First-principles data

We ran r2SCAN on Al4SrBa [Imm2] and found that its 11 component of the elastic stiffness tensor in Voigt notation is 89.5 GPa, its 12 component of the elastic stiffness tensor in Voigt notation is 19.5 GPa, its 13 component of the elastic stiffness tensor in Voigt notation is 21.8 GPa, its 22 component of the elastic stiffness tensor in Voigt notation is 93.2 GPa, its 23 component of the elastic stiffness tensor in Voigt notation is 28.8 GPa and its 33 component of the elastic stiffness tensor in Voigt notation is 62.1 GPa. We ran r2SCAN+rVV10 on MoO3 [Pc] and found that its 11 component of the elastic stiffness tensor in Voigt notation is 77.0 GPa, its 12 component of the elastic stiffness tensor in Voigt notation is 11.0 GPa, its 13 component of the elastic stiffness tensor in Voigt notation is 52.0 GPa, its 22 component of the elastic stiffness tensor in Voigt notation is 76.3 GPa, its 23 component of the elastic stiffness tensor in Voigt notation is 0.6 GPa and its 33 component of the elastic stiffness tensor in Voigt notation is 109 GPa.